r²SCAN+rVV10 run on zb-ZnO:Hf with Hf on 4.17% of cation sites and compensating cation vacancies on 4.17%, relaxed lattice parameters and positions (zero stress), one Zn₄₄Hf₂O₄₈ SQS, no configurational averaging (remark: the same calculation in HSE06 missed its lab check) finished: computed bandgap energy (counting any defect levels) = 0.95 eV
a mean-field microkinetic model on optB88-vdW//rev-vdW-DF2 (worse than guessing on published processes) run on thermal ALD of IrAl on Al/Ir-terminated IrAl(110) from Ir(acac)(CO)2, then Al(N(CH3)2)3, then H2, doses: 10 Pa for 2 s then 100 Pa for 10 s then 100 Pa for 10 s, with 5 s purges, acac: acetylacetonate (remark: this model missed its lab check; growth from the precursor alone may be false; the model has no sink for the precursor's carbon, so any that stays limits growth; self-limited growth, off the film's composition, with solid Al2O3 favoured) finished: net Al growth per cycle at 200 °C = 0.13 atoms/nm²
HSE run on Ru on B's site in free-standing monolayer h-BN finished: most stable charge state for EF at midgap = 0.00 e, highest stable charge state = 1 e, lowest thermodynamically stable charge state = -1 e
r²SCAN+rVV10 run on non-crystalline Sc₂O₃, one He atom, at one cell's bottleneck, in a ring of 4 Sc and 4 O atoms, centred 1.5 Å from the nearest atom of the undisturbed glass, closest contact He to O 2.04 Å, at the transition state (remark: a learned potential made the glass) finished: He Bader charge = -0.05 e, maximum host-atom displacement = 0.58 Å, glass deformation energy E_def = 0.37 eV
r²SCAN+rVV10 run on O diffusion along the metastable form of the coincidence interface of Mo(110) with two sheets of graphene, matched at 16:22 surface cells, rotated by 6.2°, graphene strained by -0.1% and -2.6% (remark: the same calculation in r2SCAN missed its lab check; an idealized interface; the clean interface may be only metastable) finished: E(substitutional O) − E(most stable O state there) = 0.87 eV
HSE run on rutile germania, vanadium interstitial, in the most stable geometry along its diffusion pathway (remark: the supercell may bias an open shell's anisotropy; not checked against measurements) finished: lowest principal value of the force dipole tensor at defect charge q = +2, Fermi level at the top of the valence band (positive when it dilates the crystal) = 12.1 eV, elastic dipole P_mid (intermediate eigenvalue, positive for outward expansion of the crystal), charge +2, EF = VBM = 23.5 eV, largest elastic dipole eigenvalue at charge +2, Fermi energy at the valence-band maximum (positive if the lattice expands) = 39.5 eV
HSE run on baddeleyite-type hafnia, pair made of a copper interstitial and a scandium atom occupying a hafnium lattice site, charge -1, spin 1/2, about C1 symmetry, nucleus: Hf with 7 O at 2.03 to 2.28 Å, 4.35 Å from the atom with the most spin (remark: this charge is never the stable one) finished: local spin population from Voronoi analysis = 0.018 electrons, atomic s spin population ρs (PAW sphere) = 0.001 electrons, Np↑ − Np↓ in the atom's PAW sphere = 0.001 electrons, integrated d spin density inside the atomic PAW sphere = 0.017 electrons
r²SCAN with HSE06 band edges run on trigonal LN, palladium atom occupying a niobium lattice site (remark: a further charge may be stable) finished: maximum stable charge state = 2 e
HSE06 on r²SCAN geometries run on added Ni atom in a-GeSe, in charge state +2, EF = (E_VBM + E_CBM)/2, averaged over the most favourable site per cell (remark: not checked against measurements; a learned potential made the glass) finished: formation energy with μ_Ni set to the energy of an isolated Ni atom = -3.26 eV
RPBE on r²SCAN geometries run on dinickel silicide (space group Pnma, #62), vacancy-mediated tin diffusion, substitutional on the Ni site, paired with a Ni vacancy, b < a < c setting (remark: not checked against measurements) finished: solute–vacancy binding enthalpy at 0 K (positive when the pair is bound) = 0.46 eV
transition-state theory on r²SCAN+rVV10 run on non-crystalline MgAl₂O₄, one N2 molecule, at one cell's bottleneck, in a ring of 4 Al, 1 Mg and 5 O atoms, centred 1.09 Å from the nearest atom of the undisturbed glass, closest contact N to Mg 2.26 Å (remark: not checked against measurements; a learned potential made the glass; bonds of the glass change; a lower path may be missing; uncertain by an order of magnitude or more; a real film may be far more permeable) finished: log10(P in mol/m/s/Pa) for the given cell, dilute-gas regime, 25 °C = -91.5, log10(P in mol/m/s/Pa) for the given cell, dilute-gas regime, 200 °C = -63.5, log10(P in mol/m/s/Pa) for the given cell, dilute-gas regime, 400 °C = -49.3
optB88-vdW//rev-vdW-DF2 run on step with initial state cyclo[CCCHCHCH]* and final state CCHCHCHC* on Ir (100) (remark: the same calculation in rev-vdW-DF2 missed its lab check) finished: transition-state energy relative to the adsorbed reactant = 0.83 eV